Pd2Pt (space group No. 71) was studied in PBE, where its ρ_calc equals 14.69 g/cm3, its ⟨dNN⟩ equals 2.784 Å, its a-axis length equals 2.786 Å, its length of lattice vector b equals 3.950 Å, its c-axis lattice parameter equals 8.379 Å and its average distance from the Pd site to its 12 nearest neighbors equals 2.791 Å.

ordered W0.75Mo0.25Se2 (space group No. 187) was studied in rVV10 (remark: doubtful), where its ρ_calc equals 8.284 g/cm3.

Mo2Si (space group No. 140) was studied in PBEsol, where its ρ_calc equals 8.541 g/cm3, its ⟨dNN⟩ equals 2.512 Å, its a-axis length equals 5.910 Å, its c-axis lattice parameter equals 4.898 Å and its average distance from the Mo site to its 15 nearest neighbors equals 2.900 Å.

Ta2LiCsO6 (space group No. 38) was studied in PBE, where its ρ_calc equals 7.256 g/cm3, its ⟨dNN⟩ equals 2.016 Å, its a-axis length equals 7.983 Å, its length of lattice vector b equals 5.783 Å, its c-axis lattice parameter equals 5.926 Å and its average distance from the Cs site to its 12 nearest neighbors equals 2.967 Å.